First-principles data

Within r2SCAN meta-GGA, N interstitial at the Σ3 (111)[1-10] symmetric tilt grain boundary in CsCl-type NiAl (lowest-energy interstitial site, one solute atom per 0.57 nm²) (remark: not checked against measurements) is found to have a segregation energy from an interstitial site in bulk NiAl (negative if bound) of -1.22 eV.